- H-Ge(100) surface (2×1, 1 H on each dimer atom), etch step (*Ge)GeF3 + HF(g) + H2O(g) → *GeH + GeF4(g) + H2O(g) (HF breaking the last Ge-Ge back bond, with H2O as the proton's relay; once the site has reacted with 2 HF), 1.28 nm² surface cell: HSE06-D3(BJ)//r2SCAN+rVV10 (remark: not checked against measurements) co-adsorption energy of both molecules before reaction (negative if bound) -0.95 eV
- perovskite SrTiO3 supercell of 8 formula units with 1 Ti replaced by Al and another 1 by Nb, lowest-energy configuration found, zero stress, space group Pm, pseudocubic axes a ≤ b ≤ c, single-domain response at 0 K and constant strain: GGA-PBEsol (remark: the same calculation in r2SCAN+rVV10 missed its lab check; the cell is polar, so this may be a frozen ferroelectric's response; omits the quantum motion that keeps real SrTiO3 non-polar) permittivity between fields of ±1 MV/cm (along c) 158, polarization induced by 1 MV/cm (along c) 13.88 μC/cm², energy density stored at 1 MV/cm (along c) 4.70 J/cm³
- aqueous cleavage of the In-O bond of In(OH)2(H2O)-OZn(OH)(H2O)2 (a cluster model of an oxide of In, Ga, Zn or Sn, such as IGZO or ITO) by F⁻, 3 added explicit waters, c(etchant) = 1 mol/L, via initial addition of the new group to the metal: r2SCAN-D4/SMD//B3LYP-D4 (remark: this method missed its lab check; the change with temperature is unreliable; the metal has fewer neighbors than in many solids, so may react far more easily than its film; the metal may hold too few waters; ωB97M-V's barriers on metals are below measured ones; forms with a further bridge, which can be much lower, were left out) log10 of the Eyring rate per bond in s⁻¹ (80 °C, 1 mol/L of etchant) 7.2
- clean Si(001)-2×1 with a lateral cell of four dimers, reaction SiH3CH3(g) → SiH2CH3* + H* (dissociative adsorption) at the two atoms of one dimer (bare Si and bare Si), 1.18 nm² surface cell: r2SCAN+rVV10 Si-Si distance at the transition state (a bond that the reaction forms) 2.81 Å, H-Si distance at the transition state (a bond that the reaction forms) 1.60 Å, Si-H distance at the transition state (a bond that the reaction breaks) 1.74 Å, lower bound on the transition state's imaginary frequency 144 cm-1